Calculated properties

Sn₄SiGe₅ (space group Imm2) by DFT-PBE -> average volume per atom 28 Å^3/atom
carbon, 2D slab, +2.4% biaxial strain in its plane by DFT-PBE (remark: doubtful) -> work function φ 4.4 eV
Al₄PAs₂Sb (space group R3m) by MACE-MPA-0 (machine-learned potential) -> elastic modulus C44 30.12 GPa
SiGe (space group Pmma), -3% biaxial strain in the (100) plane, other dimensions held by DFT-PBEsol -> energy relative to the unstrained structure 26.75 meV per atom, average of the two in-plane principal stresses (tension taken as positive) -7.053 GPa